Computed values

| Formula | Space group | Theory | ⟨q<sub>Bader</sub>⟩(Tl) [e] | ⟨q<sub>Bader</sub>⟩(Zn) [e] | ⟨q<sub>Bader</sub>⟩(Si) [e] | ⟨q<sub>Bader</sub>⟩(Te) [e] |
|---|---|---|---|---|---|---|
| Tl2ZnSiTe4 | I-42m | r²SCAN+rVV10 | 0.49 | 0.59 | 0.84 | -0.60 |